Computed values

HSE06 hybrid DFT predicts that substitutional Sn on the Sb site in Sc₂SbSe in Pnma (substituted fraction x = 1/8) has a density of states within about 0.4 eV of the Fermi level of 0.372 states/eV per atom.

AM05 predicts that substitutional Ta on the Sb site in Sb₂Se₂Te in R3̄m (substituted fraction x = 1/14) (remark: doubtful: it includes the strain energy of another functional's geometry) has a substitution energy of 0.05 eV.

optB88-vdW gives a (010)-oriented surface of scandium hafnium carbide (ScHf₅C₆) in C2/m (film thickness 14.7 Å) a density of states within about 0.2 eV of the Fermi level of 0.323 states/eV per atom.

r²SCAN+rVV10 predicts that a neutral Ni vacancy (site 1 of 3) in TaRhNi2 in Amm2 (32-atom cell) has a density of states within about 0.4 eV of the Fermi level of 0.476 states/eV per atom.

r²SCAN+D3(BJ) gives Ca₄S₃OCl₄ in C2 a formation energy of -2.25 eV per atom.

HSE06 hybrid DFT gives a (111)-oriented surface of Rh-Pt compound RhPt₃ in Pm3̄m (film thickness 4.5 Å) a theoretical band gap of 0.00 eV.

GAM predicts that substitutional Li on the Ga site (site 1 of 2) in monoclinic Ga₂S₃ (substituted fraction x = 1/24) (remark: doubtful: the moment doesn't fit the electron count, so bands are partly filled on this k-mesh) has a theoretical widest gap near the Fermi level of 1.803 eV and a theoretical gap between filled and empty levels of 0.000 eV. When undoped Ga2S3 (Cc) is measured, the band gap is 3.4 eV.

vdW-DF-cx gives a (110)-oriented surface of Mg-La-Y compound Mg₃La₄Y in P4/mmm (film thickness 5.4 Å) (remark: doubtful) a density of states within about 0.2 eV of the Fermi level of 1.353 states/eV per atom.

HSEsol gives the (100) surface of CoAu2Zn5 in I4/mmm (5.9 Å film) a density of states within about 0.2 eV of the Fermi level of 0.274 states/eV per atom.

TM gives substitutional Fe on the Sn site (3-fold site) in tin oxide (Sn₃O₄) in P2₁/c (substituted fraction x = 1/12) (remark: doubtful: it includes the strain energy of another functional's geometry) a substitution energy of 2.07 eV.

DFT (PBEsol) predicts that a (0001)-oriented surface of Rh-Pd compound Rh₂Pd₃ in R3̄m (film thickness 11.1 Å) has a surface energy of 2.77 J/m².

HSE12s predicts that a (110)-oriented surface of Rh-Pt compound RhPt in I4₁/amd (film thickness 5.4 Å) has a work function of 5.27 eV.

mBEEF gives Mg substituting for Sc (14-fold site) in Sc3VRu4 in P4/mmm (1 in 12) (remark: doubtful: it includes the strain energy of another functional's geometry) a substitution energy of 1.22 eV.

r2SCAN meta-GGA gives substitutional Sb on the As site in InGaPAs in P222₁ (substituted fraction x = 1/8) a substitution energy of 0.66 eV.

HSE06 hybrid DFT gives a neutral interstitial H atom in barium aluminum tin oxide (Ba₃AlSn₂O₉) in P3̄m1 (30 atoms per supercell) a density of states within about 0.4 eV of the Fermi level of 0.363 states/eV per atom.

PET-OMAD-S (machine-learned potential) gives substitutional Al on the Ge site (site 9 of 13) in Ge₁₃Si₃ in R3m (substituted fraction x = 1/39) a substitution energy of 0.24 eV.

DFT (PBEsol) predicts that Hf substituting for Nb (site 4 of 4) in Ta3Nb4N7 in Amm2 (25% Hf) has a density of states within about 0.4 eV of the Fermi level of 0.251 states/eV per atom.

r2SCAN meta-GGA predicts that substitutional Cu on the Ru site in strontium ruthenium germanide (SrRuGe₃) in I4mm (substituted fraction x = 1/5) has a density of states within about 0.4 eV of the Fermi level of 0.433 states/eV per atom.

PET-OMAD-S (machine-learned potential) predicts that Bi substituting for Cd in CdHg2Zn2S5 in R3m (1 in 4) has a substitution energy of 1.46 eV.

HSE06 hybrid DFT gives strontium tin oxide (Sr₂Sn₃O₈) in C2/m a median energy of the optical transitions of 10.89 eV.

HSE06+D3 gives GaSF in Pnnm a lattice constant a of 5.095 Å, a lattice constant b of 11.66 Å, a lattice constant c of 3.634 Å, a density of 3.715 g/cm³, a mean distance to the nearest neighbour of 1.942 Å and a mean spacing of the layers of 5.832 Å.

HSE06 hybrid DFT gives a (101̄0)-oriented surface of Sc-Ru-Al-Sn compound Sc₃RuAl₃Sn₂ in P6̄2m (film thickness 6.0 Å) (remark: doubtful: it includes the strain energy of another functional's geometry) a surface energy of 1.24 J/m².

MS0 gives AgAuCuSn in P21/m a density of states within about 0.2 eV of the Fermi level of 0.287 states/eV per atom.

PET-OMat-S (machine-learned potential) predicts that Ta5Ni in Cmmm has a volume of 17.0 Å³ per atom.